Relaxed structures from a DFT study of Sr on Zr's site in HfZrO4 (P-1)

They can include metastable forms and reference structures, such as a clean host or a free molecule. Learned potentials proposed many of the starting structures, and made any amorphous part.

A periodic cell (Hf12O48SrZr11, charge +2), relaxed in HSE06 with forces of up to 0.13 eV/Å left:
72
Lattice="-6.0065 5.1987 -5.2178 -6.0416 -5.2094 -5.2139 -3.3502 0.0228 10.493" pbc="T T T"
O -8.253 -0.791 -7.085
O -9.114 2.232 -7.1
Sr -10.297 0.027 -6.649
Hf -7.426 -2.44 -6.332
O -6.347 -3.959 -5.182
O -11.08 -1.463 -5.136
O -6.253 1.277 -5.092
O -11.327 1.358 -4.966
O -8.158 3.333 -4.589
O -8.15 -1.763 -4.43
Hf -4.946 -2.736 -4.183
Hf -9.876 -2.842 -4.086
Hf -9.917 2.464 -3.949
Zr -6.999 -0.215 -3.682
Zr -12.047 -0.256 -3.638
O -8.705 0.867 -3.473
O -5.486 3.724 -2.756
O -5.907 -3.837 -2.656
O -5.381 -1.323 -2.7
O -10.474 -1.352 -2.644
O -5.837 1.272 -2.463
O -10.943 1.339 -2.36
O -7.744 4.217 -1.874
O -2.537 -0.986 -1.839
O -12.818 -0.945 -1.794
O -7.69 -0.929 -1.822
Zr -9.372 0.177 -1.476
Zr -4.314 0.203 -1.487
Zr -14.469 0.253 -1.456
Hf -6.444 -2.421 -1.084
Hf -6.517 2.78 -1.058
O -8.119 -3.578 -0.754
O -3.114 1.74 -0.833
O -8.191 1.669 -0.741
O -9.994 -1.316 -0.071
O -4.852 -1.311 -0.089
O -5.399 1.192 0.139
O -10.481 1.243 0.218
O -7.211 -1.692 0.761
O -7.352 3.61 0.768
O -12.367 -1.603 0.901
Hf -8.867 -2.859 1.103
Hf -8.905 2.395 1.131
Zr -0.962 -0.266 1.522
Zr -10.921 -0.305 1.571
Zr -6.058 -0.224 1.552
O -2.679 0.792 1.794
O -7.688 0.921 1.895
O -7.66 -4.214 1.978
O -12.477 1.784 2.21
O -9.415 -1.374 2.484
O -4.509 -1.341 2.586
O -9.545 3.897 2.562
O -10.074 -3.871 2.744
O -4.935 1.349 2.784
O -9.947 1.36 2.802
O -6.799 -0.966 3.489
Zr -3.361 0.209 3.734
Zr -8.425 0.217 3.778
Hf -5.566 2.822 4.19
Hf -10.442 2.862 4.186
Hf -5.607 -2.433 4.255
O -7.263 1.72 4.53
O -7.228 -3.646 4.762
O -9.195 -1.263 5.162
O -4.086 -1.29 5.174
O -9.071 3.978 5.179
O -4.444 1.274 5.372
O -6.438 -1.658 6.1
Hf -8.006 2.379 6.415
Zr -5.121 -0.177 6.777
O -6.821 0.897 7.128

A periodic cell (Hf12O48SrZr11, charge +2), relaxed in HSE06 with forces of up to 0.32 eV/Å left:
72
Lattice="-6.0065 5.1987 -5.2178 -6.0416 -5.2094 -5.2139 -3.3502 0.0228 10.493" pbc="T T T"
O -8.27 -0.839 -7.097
O -9.087 2.192 -7.065
Sr -10.296 0.026 -6.638
Hf -7.415 -2.454 -6.323
O -6.326 -3.963 -5.174
O -11.084 -1.462 -5.129
O -6.243 1.268 -5.095
O -11.338 1.366 -4.963
O -8.146 3.318 -4.58
O -8.159 -1.761 -4.431
Hf -4.904 -2.728 -4.172
Hf -9.88 -2.843 -4.082
Hf -9.913 2.464 -3.953
Zr -7.004 -0.225 -3.687
Zr -12.049 -0.248 -3.637
O -8.711 0.859 -3.48
O -5.481 3.734 -2.761
O -5.903 -3.826 -2.656
O -5.366 -1.308 -2.698
O -10.48 -1.348 -2.642
O -5.865 1.292 -2.468
O -10.942 1.341 -2.359
O -7.737 4.232 -1.879
O -12.837 -0.958 -1.807
O -7.686 -0.926 -1.827
O -2.531 -0.914 -1.767
Zr -9.372 0.182 -1.475
Zr -4.372 0.24 -1.478
Zr -14.472 0.252 -1.454
Hf -6.44 -2.424 -1.089
Hf -6.53 2.798 -1.058
O -8.12 -3.572 -0.757
O -3.1 1.705 -0.809
O -8.198 1.68 -0.746
O -10 -1.311 -0.073
O -4.862 -1.295 -0.086
O -5.417 1.209 0.135
O -10.476 1.249 0.224
O -7.218 -1.688 0.751
O -7.362 3.622 0.763
O -12.375 -1.59 0.881
Hf -8.861 -2.852 1.1
Hf -8.907 2.394 1.135
Zr -0.949 -0.257 1.514
Zr -6.058 -0.23 1.55
Zr -10.927 -0.305 1.575
O -2.673 0.796 1.792
O -7.682 0.927 1.892
O -7.667 -4.212 1.98
O -12.477 1.671 2.238
O -9.414 -1.383 2.484
O -4.498 -1.338 2.579
O -9.59 3.882 2.558
O -10.083 -3.887 2.752
O -9.937 1.333 2.81
O -4.933 1.352 2.777
O -6.801 -0.982 3.449
Zr -3.358 0.214 3.723
Zr -8.412 0.201 3.774
Hf -10.433 2.816 4.2
Hf -5.569 2.831 4.183
Hf -5.606 -2.421 4.263
O -7.249 1.702 4.534
O -7.217 -3.646 4.758
O -9.193 -1.273 5.164
O -4.072 -1.278 5.159
O -9.072 3.97 5.167
O -4.447 1.283 5.369
O -6.428 -1.625 6.085
Hf -7.999 2.387 6.41
Zr -5.125 -0.159 6.733
O -6.825 0.924 7.147

A periodic cell (Hf12O48SrZr11, charge +1, net moment 1 μB), relaxed in HSE06 with forces of up to 0.12 eV/Å left:
72
Lattice="-6.0065 5.1987 -5.2178 -6.0416 -5.2094 -5.2139 -3.3502 0.0228 10.493" pbc="T T T"
O -9.122 2.046 -7.166
O -8.251 -0.825 -7.062
Sr -10.311 -0.009 -6.632
Hf -7.399 -2.441 -6.303
O -6.311 -3.955 -5.151
O -11.088 -1.477 -5.112
O -6.273 1.276 -5.104
O -11.337 1.35 -4.959
O -8.171 3.325 -4.571
O -8.137 -1.764 -4.398
Hf -9.87 -2.839 -4.076
Hf -4.868 -2.733 -4.15
Hf -9.922 2.453 -3.944
Zr -6.981 -0.213 -3.678
Zr -12.055 -0.256 -3.631
O -8.706 0.859 -3.469
O -5.497 3.721 -2.768
O -5.361 -1.314 -2.692
O -5.918 -3.831 -2.641
O -10.477 -1.347 -2.631
O -5.838 1.274 -2.466
O -10.947 1.346 -2.355
O -7.73 4.233 -1.86
O -12.828 -0.948 -1.794
O -7.682 -0.92 -1.812
O -2.472 -0.845 -1.791
Zr -9.379 0.181 -1.476
Zr -4.259 0.206 -1.485
Zr -14.481 0.256 -1.454
Hf -6.434 -2.42 -1.091
Hf -6.514 2.769 -1.059
O -8.128 -3.559 -0.755
O -8.189 1.674 -0.752
O -3.11 1.777 -0.807
O -10.008 -1.303 -0.065
O -4.844 -1.322 -0.091
O -5.386 1.186 0.138
O -10.475 1.25 0.211
O -7.209 -1.69 0.756
O -7.353 3.607 0.766
O -12.392 -1.588 0.89
Hf -8.876 -2.845 1.113
Hf -8.912 2.401 1.13
Zr -0.96 -0.26 1.513
Zr -6.059 -0.225 1.547
Zr -10.956 -0.289 1.587
O -2.681 0.785 1.792
O -7.681 0.938 1.887
O -7.669 -4.223 1.963
O -12.497 1.458 2.161
O -9.41 -1.342 2.477
O -9.549 3.899 2.541
O -4.502 -1.335 2.585
O -10.048 -3.837 2.76
O -9.944 1.371 2.794
O -4.928 1.357 2.79
O -6.807 -0.957 3.438
Zr -3.356 0.215 3.746
Zr -8.437 0.221 3.771
Hf -10.525 2.893 4.14
Hf -5.568 2.825 4.202
Hf -5.619 -2.391 4.267
O -7.256 1.707 4.528
O -7.23 -3.624 4.718
O -9.171 -1.271 5.176
O -4.066 -1.277 5.165
O -9.106 3.971 5.154
O -4.447 1.288 5.384
O -6.432 -1.607 6.058
Hf -8.039 2.378 6.393
Zr -5.155 -0.179 6.787
O -6.826 0.949 7.135

A periodic cell (Hf12O48SrZr11), relaxed in DD-RSH-CAM with forces of up to 0.37 eV/Å left:
72
Lattice="-6.0065 5.1987 -5.2178 -6.0416 -5.2094 -5.2139 -3.3502 0.0228 10.493" pbc="T T T"
O -9.182 2.05 -7.396
O -8.209 -0.88 -7.038
Sr -10.256 0.032 -6.643
Hf -7.351 -2.451 -6.244
O -6.251 -3.974 -5.09
O -11.089 -1.466 -5.118
O -6.285 1.254 -5.114
O -11.333 1.352 -4.941
O -8.189 3.309 -4.583
O -8.134 -1.753 -4.375
Hf -9.865 -2.828 -4.073
Hf -4.734 -2.766 -4.036
Hf -9.923 2.453 -3.937
Zr -6.96 -0.223 -3.673
Zr -12.062 -0.254 -3.632
O -8.697 0.866 -3.445
O -5.504 3.742 -2.788
O -5.364 -1.291 -2.679
O -5.95 -3.811 -2.595
O -10.495 -1.34 -2.63
O -5.832 1.296 -2.463
O -10.939 1.351 -2.35
O -7.735 4.227 -1.87
O -12.834 -0.948 -1.792
O -7.683 -0.918 -1.804
O -2.453 -0.74 -1.757
Zr -9.373 0.188 -1.472
Zr -4.239 0.228 -1.476
Zr -14.478 0.251 -1.43
Hf -6.431 -2.415 -1.084
Hf -6.51 2.783 -1.06
O -3.091 1.785 -0.767
O -8.135 -3.551 -0.738
O -8.171 1.671 -0.741
O -10.026 -1.3 -0.065
O -4.855 -1.312 -0.089
O -10.448 1.248 0.198
O -5.371 1.198 0.153
O -7.205 -1.69 0.773
O -7.348 3.599 0.766
O -12.405 -1.611 0.869
Hf -8.869 -2.834 1.131
Hf -8.92 2.396 1.127
Zr -0.954 -0.255 1.501
Zr -10.994 -0.292 1.598
Zr -6.066 -0.214 1.556
O -2.675 0.792 1.805
O -7.677 0.95 1.897
O -7.688 -4.253 1.95
O -12.578 1.159 1.981
O -9.391 -1.331 2.474
O -9.597 3.882 2.524
O -4.511 -1.33 2.579
O -10.02 -3.83 2.797
O -9.955 1.355 2.781
O -4.91 1.359 2.805
O -6.795 -0.924 3.442
Zr -8.462 0.208 3.777
Zr -3.343 0.22 3.751
Hf -10.65 2.881 4.069
Hf -5.577 2.823 4.212
Hf -5.62 -2.375 4.262
O -7.26 1.694 4.531
O -7.259 -3.552 4.64
O -4.053 -1.261 5.15
O -9.164 3.941 5.114
O -9.14 -1.288 5.212
O -4.442 1.3 5.41
O -6.386 -1.596 6.065
Hf -8.071 2.382 6.367
Zr -5.161 -0.15 6.801
O -6.842 0.971 7.139

A periodic cell (Hf12O48SrZr11, charge -2), relaxed in DD-RSH-CAM with forces of up to 0.27 eV/Å left:
72
Lattice="-6.0065 5.1987 -5.2178 -6.0416 -5.2094 -5.2139 -3.3502 0.0228 10.493" pbc="T T T"
O -8.304 -0.956 -7.119
Sr -10.255 0.123 -6.681
Hf -7.337 -2.424 -6.302
Hf -7.354 2.835 -6.276
O -9.031 1.909 -5.935
O -6.245 -3.973 -5.131
O -11.06 -1.433 -5.146
O -6.249 1.252 -5.085
O -11.473 1.353 -4.936
O -8.13 -1.728 -4.42
O -8.075 3.529 -4.37
Hf -9.855 -2.818 -4.098
Hf -9.794 2.397 -4.12
Zr -12.061 -0.226 -3.666
Zr -6.919 -0.248 -3.676
O -8.622 0.875 -3.374
O -5.485 3.709 -2.774
O -10.476 -1.342 -2.655
O -5.315 -1.333 -2.716
O -5.957 -3.763 -2.593
O -10.918 1.329 -2.411
O -5.814 1.274 -2.448
O -12.798 -0.884 -1.77
O -7.658 -0.914 -1.807
O -2.496 -0.831 -1.81
O -7.651 4.342 -1.75
Zr -14.501 0.229 -1.477
Zr -9.364 0.21 -1.483
Zr -4.238 0.211 -1.498
Hf -6.443 -2.419 -1.074
Hf -6.483 2.801 -1.045
O -8.201 -3.47 -0.766
O -3.058 1.736 -0.778
O -8.169 1.697 -0.748
O -10.057 -1.268 -0.079
O -4.906 -1.261 -0.101
O -5.362 1.225 0.151
O -10.463 1.285 0.153
O -12.373 -1.738 0.833
O -7.232 -1.687 0.799
O -7.302 3.524 0.828
Hf -8.919 -2.804 1.124
Hf -8.941 2.396 1.135
Zr -6.04 -0.228 1.542
Zr -11.168 -0.221 1.555
Zr -0.883 -0.2 1.553
O -12.803 0.923 1.675
O -2.64 0.864 1.838
O -7.769 -4.319 1.856
O -7.722 0.914 1.859
O -9.43 -1.339 2.499
O -4.476 -1.338 2.521
O -9.59 3.889 2.519
O -10.065 -3.844 2.765
O -10.024 1.373 2.787
O -4.922 1.361 2.768
O -6.751 -0.858 3.444
Zr -8.487 0.211 3.73
Zr -3.337 0.232 3.731
Hf -5.584 -2.378 4.171
Hf -5.578 2.82 4.181
O -7.332 -3.421 4.407
O -7.291 1.717 4.464
O -4.029 -1.255 5.127
O -9.109 3.954 5.138
O -9.153 -1.261 5.166
O -4.466 1.285 5.379
O -6.335 -1.682 6.046
Hf -8.045 -2.826 6.361
Hf -8.054 2.382 6.355
Zr -5.152 -0.199 6.78
O -6.851 0.911 7.095

A periodic cell (Hf12O48SrZr11, charge -1, net moment 1 μB), relaxed in DD-RSH-CAM:
72
Lattice="-6.0065 5.1987 -5.2178 -6.0416 -5.2094 -5.2139 -3.3502 0.0228 10.493" pbc="T T T"
Sr -10.177 0.091 -6.679
Hf -7.358 2.849 -6.279
Hf -7.316 -2.549 -6.193
O -9.037 1.917 -5.95
O -11.055 -1.429 -5.153
O -6.243 -3.983 -5.108
O -6.249 1.25 -5.092
O -11.463 1.334 -4.962
O -8.152 -1.728 -4.426
O -8.077 3.527 -4.364
Hf -9.879 -2.825 -4.081
Hf -9.8 2.402 -4.128
Zr -6.913 -0.252 -3.677
Zr -12.054 -0.22 -3.67
O -8.622 0.868 -3.396
O -5.46 3.708 -2.75
O -10.482 -1.349 -2.663
O -5.308 -1.34 -2.705
O -5.921 -3.785 -2.573
O -5.823 1.269 -2.455
O -10.918 1.338 -2.431
O -12.784 -0.877 -1.762
O -7.657 -0.928 -1.821
O -2.495 -0.809 -1.797
O -7.657 4.33 -1.75
Zr -14.482 0.209 -1.481
Zr -9.347 0.214 -1.518
Zr -4.258 0.199 -1.501
Hf -6.447 -2.438 -1.072
Hf -6.484 2.789 -1.045
O -8.21 -3.488 -0.752
O -3.083 1.771 -0.797
O -8.169 1.692 -0.747
O -10.053 -1.257 -0.104
O -4.935 -1.271 -0.096
O -10.47 1.305 0.114
O -5.366 1.22 0.151
O -7.278 -1.688 0.813
O -7.293 3.523 0.831
O -12.358 -1.725 0.852
Hf -8.934 -2.836 1.104
Hf -8.939 2.42 1.131
Zr -11.162 -0.147 1.424
Zr -6.072 -0.227 1.543
Zr -0.88 -0.221 1.579
O -12.805 0.898 1.672
O -7.772 -4.321 1.849
O -2.632 0.869 1.838
O -7.753 0.911 1.866
O -9.569 -1.285 2.514
O -4.5 -1.33 2.516
O -9.587 3.911 2.52
O -10.051 -3.833 2.776
O -10.038 1.41 2.761
O -4.939 1.356 2.767
O -11.414 -0.874 3.384
O -6.804 -0.865 3.441
Zr -3.352 0.219 3.718
Zr -8.512 0.252 3.749
Hf -5.604 -2.367 4.149
Hf -5.579 2.815 4.175
O -7.339 -3.425 4.416
O -7.296 1.729 4.464
O -4.04 -1.253 5.119
O -9.146 -1.283 5.186
O -9.105 3.953 5.15
O -4.476 1.286 5.377
O -6.323 -1.698 6.057
Hf -8.031 -2.813 6.377
Hf -8.051 2.385 6.358
Zr -5.16 -0.196 6.783
O -6.861 0.904 7.091

A periodic cell (Hf12O48SrZr11, charge +2), relaxed in DD-RSH-CAM with forces of up to 0.24 eV/Å left:
72
Lattice="-6.0065 5.1987 -5.2178 -6.0416 -5.2094 -5.2139 -3.3502 0.0228 10.493" pbc="T T T"
O -8.325 -0.925 -7.139
O -9.117 2.41 -7.04
Sr -10.275 0.08 -6.649
Hf -7.422 -2.476 -6.315
O -6.284 -3.958 -5.162
O -11.081 -1.452 -5.14
O -6.212 1.276 -5.053
O -11.321 1.385 -4.947
O -8.152 3.382 -4.635
O -8.185 -1.733 -4.459
Hf -4.857 -2.709 -4.179
Hf -9.879 -2.844 -4.08
Hf -9.902 2.477 -3.944
Zr -7.014 -0.239 -3.687
Zr -12.048 -0.247 -3.64
O -8.672 0.91 -3.461
O -5.473 3.736 -2.758
O -5.395 -1.305 -2.707
O -5.921 -3.813 -2.648
O -10.492 -1.333 -2.645
O -10.914 1.347 -2.355
O -5.827 1.285 -2.441
O -2.762 -1.41 -1.963
O -7.712 -0.941 -1.854
O -7.748 4.207 -1.904
O -12.852 -0.978 -1.83
Zr -9.374 0.192 -1.467
Zr -4.385 0.223 -1.459
Zr -14.451 0.267 -1.451
Hf -6.465 -2.422 -1.093
Hf -6.523 2.808 -1.051
O -8.114 -3.589 -0.722
O -3.054 1.605 -0.741
O -8.172 1.656 -0.709
O -10.024 -1.301 -0.076
O -4.883 -1.298 -0.088
O -5.402 1.215 0.144
O -10.462 1.264 0.243
O -7.247 -1.657 0.715
O -7.37 3.639 0.75
O -12.369 -1.605 0.86
Hf -8.865 -2.842 1.115
Hf -8.9 2.393 1.148
Zr -6.075 -0.229 1.535
Zr -0.923 -0.23 1.535
Zr -10.949 -0.296 1.588
O -2.636 0.834 1.839
O -7.663 0.964 1.932
O -7.646 -4.188 1.999
O -12.529 1.725 2.253
O -9.433 -1.359 2.47
O -4.509 -1.32 2.57
O -9.642 3.9 2.576
O -10.059 -3.893 2.762
O -4.913 1.354 2.786
O -9.928 1.316 2.851
O -6.83 -1.025 3.345
Zr -3.34 0.218 3.72
Zr -8.388 0.176 3.785
Hf -10.375 2.804 4.246
Hf -5.573 2.832 4.183
Hf -5.614 -2.395 4.253
O -7.218 1.655 4.589
O -7.189 -3.651 4.766
O -4.062 -1.288 5.149
O -9.218 -1.277 5.153
O -9.042 3.966 5.174
O -4.433 1.269 5.379
O -6.495 -1.454 5.904
Hf -7.953 2.372 6.451
Zr -5.125 -0.186 6.683
O -6.762 0.911 7.254

A periodic cell (Hf12O48SrZr11, charge +1, net moment 1 μB), relaxed in DD-RSH-CAM with forces of up to 0.29 eV/Å left:
72
Lattice="-6.0065 5.1987 -5.2178 -6.0416 -5.2094 -5.2139 -3.3502 0.0228 10.493" pbc="T T T"
O -9.121 2.015 -7.198
O -8.282 -0.871 -7.107
Sr -10.316 -0.024 -6.627
Hf -7.407 -2.447 -6.299
O -6.303 -3.948 -5.149
O -11.101 -1.488 -5.111
O -6.262 1.281 -5.097
O -11.321 1.345 -4.949
O -8.178 3.341 -4.58
O -8.154 -1.733 -4.419
Hf -4.87 -2.721 -4.156
Hf -9.868 -2.837 -4.075
Hf -9.92 2.459 -3.936
Zr -6.984 -0.207 -3.67
Zr -12.063 -0.261 -3.631
O -8.688 0.882 -3.44
O -5.508 3.719 -2.775
O -5.37 -1.313 -2.695
O -5.906 -3.831 -2.642
O -10.488 -1.334 -2.635
O -5.824 1.269 -2.455
O -10.931 1.355 -2.347
O -7.738 4.222 -1.87
O -12.833 -0.949 -1.805
O -7.69 -0.931 -1.825
O -2.476 -0.851 -1.808
Zr -9.379 0.181 -1.477
Zr -4.246 0.198 -1.483
Zr -14.479 0.26 -1.452
Hf -6.437 -2.419 -1.09
Hf -6.522 2.762 -1.06
O -3.098 1.753 -0.779
O -8.116 -3.572 -0.736
O -8.18 1.657 -0.732
O -10.014 -1.306 -0.071
O -4.854 -1.329 -0.095
O -5.371 1.179 0.147
O -10.466 1.247 0.216
O -7.213 -1.682 0.747
O -7.361 3.611 0.759
O -12.39 -1.592 0.863
Hf -8.87 -2.846 1.117
Hf -8.913 2.401 1.134
Zr -0.962 -0.255 1.518
Zr -6.067 -0.222 1.545
Zr -10.951 -0.301 1.577
O -2.661 0.805 1.819
O -7.676 0.948 1.904
O -7.661 -4.218 1.975
O -12.498 1.445 2.152
O -9.413 -1.331 2.467
O -9.556 3.901 2.538
O -4.513 -1.322 2.58
O -10.032 -3.833 2.764
O -9.94 1.371 2.803
O -4.912 1.36 2.795
O -6.812 -0.957 3.425
Zr -3.35 0.217 3.75
Zr -8.434 0.225 3.77
Hf -10.527 2.908 4.139
Hf -5.572 2.824 4.199
Hf -5.627 -2.385 4.27
O -7.253 1.699 4.537
O -7.235 -3.618 4.717
O -9.118 3.977 5.149
O -9.184 -1.269 5.173
O -4.076 -1.279 5.164
O -4.434 1.286 5.387
O -6.437 -1.596 6.047
Hf -8.034 2.379 6.394
Zr -5.164 -0.179 6.793
O -6.817 0.964 7.153

A periodic cell (Hf12O48SrZr11, charge +2), relaxed in HSE06 with forces of up to 0.32 eV/Å left:
72
Lattice="-6.0065 5.1987 -5.2178 -6.0416 -5.2094 -5.2139 -3.3502 0.0228 10.493" pbc="T T T"
O -8.304 -0.892 -7.102
O -9.137 2.399 -7.038
Sr -10.271 0.09 -6.648
Hf -7.418 -2.474 -6.314
O -6.29 -3.967 -5.165
O -11.063 -1.442 -5.141
O -6.217 1.265 -5.056
O -11.335 1.384 -4.955
O -8.154 3.379 -4.622
O -8.17 -1.759 -4.434
Hf -4.857 -2.722 -4.179
Hf -9.909 2.473 -3.944
Zr -7.008 -0.241 -3.688
Zr -12.039 -0.243 -3.64
O -8.69 0.889 -3.484
O -5.459 3.739 -2.751
O -5.38 -1.309 -2.702
O -5.926 -3.817 -2.646
O -10.475 -1.339 -2.641
O -10.929 1.342 -2.363
O -5.844 1.286 -2.447
O -2.755 -1.419 -1.954
O -7.731 4.229 -1.881
O -12.84 -0.966 -1.814
O -7.697 -0.921 -1.833
Zr -9.377 0.192 -1.464
Zr -4.388 0.224 -1.465
Zr -14.459 0.26 -1.459
Hf -6.461 -2.422 -1.092
Hf -6.515 2.812 -1.048
O -3.059 1.616 -0.759
O -8.13 -3.568 -0.747
O -8.185 1.679 -0.734
O -10.014 -1.298 -0.067
O -4.869 -1.294 -0.082
O -5.418 1.22 0.135
O -10.472 1.266 0.236
O -7.238 -1.671 0.732
O -7.355 3.629 0.769
O -12.368 -1.601 0.88
Hf -8.874 -2.841 1.11
Hf -8.899 2.397 1.143
Hf -3.84 2.362 1.134
Zr -6.069 -0.229 1.538
Zr -0.922 -0.232 1.537
Zr -10.949 -0.284 1.599
O -2.655 0.812 1.816
O -7.678 0.947 1.907
O -7.66 -4.203 1.977
O -12.517 1.7 2.233
O -9.426 -1.361 2.481
O -4.494 -1.324 2.578
O -9.63 3.901 2.581
O -10.077 -3.889 2.755
O -9.934 1.327 2.844
O -4.931 1.355 2.779
O -6.822 -1.014 3.361
Zr -3.347 0.218 3.718
Zr -8.394 0.177 3.781
Hf -5.569 2.836 4.186
Hf -5.608 -2.395 4.253
Hf -10.376 2.804 4.251
O -7.231 1.672 4.569
O -7.191 -3.655 4.752
O -9.211 -1.276 5.154
O -4.047 -1.287 5.154
O -9.037 3.962 5.181
O -4.449 1.271 5.368
O -6.487 -1.464 5.918
Hf -7.958 2.373 6.449
Zr -5.124 -0.185 6.686
O -6.773 0.911 7.242

A periodic cell (Hf12O48SrZr11, charge +2), relaxed in DD-RSH-CAM with forces of up to 0.23 eV/Å left:
72
Lattice="-6.0065 5.1987 -5.2178 -6.0416 -5.2094 -5.2139 -3.3502 0.0228 10.493" pbc="T T T"
O -8.305 -0.904 -7.14
O -9.07 2.102 -7.142
Sr -10.298 -0.003 -6.617
Hf -7.417 -2.463 -6.312
O -6.308 -3.957 -5.163
O -11.107 -1.475 -5.116
O -6.235 1.273 -5.089
O -11.322 1.366 -4.952
O -8.159 3.332 -4.605
O -8.18 -1.727 -4.452
Hf -4.88 -2.715 -4.166
Hf -9.878 -2.84 -4.078
Hf -9.913 2.47 -3.942
Zr -7.009 -0.222 -3.678
Zr -12.062 -0.251 -3.633
O -8.693 0.883 -3.452
O -5.493 3.736 -2.77
O -5.881 -3.824 -2.652
O -5.368 -1.3 -2.696
O -10.492 -1.332 -2.641
O -5.867 1.294 -2.458
O -10.926 1.354 -2.347
O -7.748 4.222 -1.894
O -12.848 -0.958 -1.819
O -7.694 -0.936 -1.841
O -2.524 -0.865 -1.77
Zr -9.375 0.184 -1.476
Zr -14.471 0.257 -1.451
Zr -4.388 0.256 -1.472
Hf -6.438 -2.424 -1.088
Hf -6.549 2.798 -1.055
O -3.088 1.68 -0.776
O -8.106 -3.583 -0.738
O -8.192 1.664 -0.726
O -10.006 -1.306 -0.075
O -4.869 -1.298 -0.094
O -5.408 1.205 0.143
O -10.471 1.252 0.231
O -7.218 -1.679 0.741
O -12.376 -1.59 0.847
O -7.38 3.633 0.755
Hf -8.854 -2.845 1.104
Hf -8.912 2.394 1.144
Zr -6.065 -0.227 1.549
Zr -0.943 -0.247 1.518
Zr -10.928 -0.316 1.575
O -2.646 0.821 1.819
O -7.673 0.939 1.91
O -7.665 -4.209 1.988
O -12.461 1.54 2.205
O -9.414 -1.372 2.481
O -4.505 -1.321 2.573
O -9.618 3.874 2.556
O -10.07 -3.889 2.76
O -9.925 1.319 2.82
O -4.914 1.359 2.781
O -6.801 -0.981 3.43
Zr -3.349 0.22 3.724
Zr -8.403 0.196 3.776
Hf -10.437 2.804 4.201
Hf -5.574 2.835 4.183
Hf -5.61 -2.407 4.271
O -7.242 1.69 4.542
O -7.225 -3.626 4.741
O -9.201 -1.275 5.171
O -4.076 -1.27 5.155
O -9.091 3.972 5.154
O -4.434 1.291 5.369
O -6.427 -1.593 6.081
Hf -7.994 2.394 6.406
Zr -5.132 -0.143 6.719
O -6.825 0.949 7.168
